DFT results

| crystal | symmetry | case | theory | remark | result |
|---|---|---|---|---|---|
| La2CoCrO6 | R-3 | - | r2SCAN+U | - | rms displacement along one axis at 0 K (La) 0.033 Å; rms displacement along one axis at 0 K (Co) 0.033 Å; rms displacement along one axis at 0 K (Cr) 0.035 Å; rms displacement along one axis at 0 K (O) 0.057 Å |
| VS | Cmcm | at 600 K | r²SCAN | - | cubic forces at classical thermal displacements percent of harmonic 23; four phonon percent of heat carrying phonons scattering 11; tunnelling percent of conductivity 2 |
| CrN2 | P-6m2 | electrons | r2SCAN with spin–orbit coupling | The undoped crystal's own electrons and holes change the coefficient by 10 μV/K or more up to 10¹⁸ per cm³ at 600 K and up to 10²⁰ at 900 K, and the second set's often at heavier doping and lower temperature too. Those values, of which some even have their sign reversed, hang on the gap, and on giving electrons and holes the same relaxation time. r2SCAN usually makes a gap too narrow. HSE06 gives these bands a gap of 0.47 eV | Seebeck coefficient at 300 K (doping 1e+18 per cm³) -573 μV/K; Seebeck coefficient at 300 K (doping 1e+19 per cm³) -376 μV/K; Seebeck coefficient at 300 K (doping 1e+20 per cm³) -189 μV/K; Seebeck coefficient at 300 K (doping 1e+21 per cm³) -65 μV/K |
| In2CuAgTe4 | I-42m | - | r2SCAN with spin–orbit coupling | The undoped crystal's own electrons and holes change the coefficient by 10 μV/K or more up to 10¹⁸ per cm³ at 300 K, up to 10¹⁹ at 600 K and up to 10²⁰ at 900 K, and the second set's often at heavier doping and lower temperature too. Those values, of which some even have their sign reversed, hang on the gap, and on giving electrons and holes the same relaxation time. r2SCAN usually makes a gap too narrow. HSE06 gives these bands a gap of 0.52 eV | undoped Seebeck coefficient (300 K) -146 μV/K; undoped Seebeck coefficient (600 K) -130 μV/K; undoped Seebeck coefficient (900 K) -116 μV/K |
| ZnIn2O4 | Pnma | at 300 K | r²SCAN | - | lattice thermal conductivity 6.1 W/(m K); isotopically pure lattice thermal conductivity 6.2 W/(m K); lattice thermal conductivity in 100 nm grains 4.3 W/(m K); lattice thermal diffusivity 2.4 mm²/s; isochoric heat capacity 2.58 MJ/(m³ K); heat capacity weighted anharmonic linewidth percent of frequency 2.0 |
| V3ZrO9 | Cc | - | r2SCAN+U and HSE06 | - | highest polar longitudinal frequency 1018 cm-1 |
| Hg2Mg3Se5 | I-4m2 | valence-band holes | HSE06 with spin–orbit coupling | - | Seebeck coefficient at 600 K (doping 1e+18 per cm³) 630 μV/K; Seebeck coefficient at 600 K (doping 1e+19 per cm³) 432 μV/K; Seebeck coefficient at 600 K (doping 1e+20 per cm³) 243 μV/K; Seebeck coefficient at 600 K (doping 1e+21 per cm³) 78 μV/K |
| C12H10MnN4O10 | C2/c | - | r2SCAN+rVV10 | - | mean phonon frequency (Mn) 186 cm-1; mean phonon frequency (C) 918 cm-1; mean phonon frequency (O) 487 cm-1; mean phonon frequency (N) 726 cm-1; mean phonon frequency (H) 1596 cm-1 |
| C7H2Ag2O6 | C2/c | valence-band holes | r2SCAN with spin–orbit coupling | - | Seebeck coefficient at 300 K (doping 1e+18 per cm³) 611 μV/K; Seebeck coefficient at 300 K (doping 1e+19 per cm³) 413 μV/K; Seebeck coefficient at 300 K (doping 1e+20 per cm³) 222 μV/K; Seebeck coefficient at 300 K (doping 1e+21 per cm³) 80 μV/K |
| InMnMgO4 | P4_122 | - | r2SCAN+U | - | mean on site force constant (Mg) 166 N/m; mean on site force constant (Mn) 311 N/m; mean on site force constant (In) 296 N/m; mean on site force constant (O) 191 N/m |
| AlIn3Cu4Se8 | P1 | conduction electrons | HSE06 with spin–orbit coupling | - | highest power factor over relaxation time (300 K) 1.3 ×10¹⁰ W/(m K² s); highest power factor over relaxation time (600 K) 3.4 ×10¹⁰ W/(m K² s); highest power factor over relaxation time (900 K) 6.2 ×10¹⁰ W/(m K² s) |
| TaRu3 | P-6m2 | Ru 3d core level, reference: ruthenium, in space group 194 | r²SCAN | - | binding energy from the Fermi level 279.88 eV; binding energy shift -0.12 eV; initial state part of the shift -0.10 eV; screening part of the shift -0.02 eV |
| anosovite-type Ta3N5 | - | valence-band holes | r2SCAN with spin–orbit coupling | - | highest power factor over relaxation time (300 K) 10 ×10¹⁰ W/(m K² s); highest power factor over relaxation time (600 K) 26 ×10¹⁰ W/(m K² s); highest power factor over relaxation time (900 K) 38 ×10¹⁰ W/(m K² s) |
| Cu2SrGeSe4 | Ama2 | - | r²SCAN | - | strongest Raman line 186 cm-1; strongest Raman line percent of area 39; strongest Raman line efficiency 16000 ×10⁻⁹ per cm per sr; total Raman efficiency 40000 ×10⁻⁹ per cm per sr; mean electronic permittivity 8.22 |
| CrTlF4 | C2/c | - | r2SCAN+U | - | rms displacement along one axis at 0 K (Tl) 0.047 Å; rms displacement along one axis at 0 K (Cr) 0.039 Å; rms displacement along one axis at 0 K (F) 0.066 Å |
| CdP2 | I4_122 | - | r²SCAN | - | electron Frohlich coupling 0.469; electron polaron binding 9.7 meV; electron polaron mass 0.35 m_e; hole Frohlich coupling 0.525; hole polaron binding 11 meV; hole polaron mass 0.58 m_e |